Simulation summary

Task: estimate the MACE-MPA-0 (machine-learned potential) result for cobalt on the platinum site (next to 4 Pt and 8 Ti) in orthorhombic Pt3Ti5 (Cmmm) (1-in-12 replacement).
Answer: energy of substitution 1.27 eV

Q: What does DFT (LDA) give for fluorine on the oxygen site in hexagonal OZr3 (P6322) (1-in-6 replacement) (remark: doubtful: it includes the strain energy of another functional's geometry)?
A: The energy of substitution is 2.11 eV.

Q: What does PET-OMAD-S (machine-learned potential) give for Al substituting for B (3-fold site) in LaB3O6 (C2/c) (1 in 12)?
A: The energy of substitution is -0.90 eV.

Q: What does DFT-PBEsol give for arsenic on the silicon site in tetragonal AlBaCuSi2 (I-4m2) (1-in-10 replacement)?
A: The energy of substitution is -0.26 eV.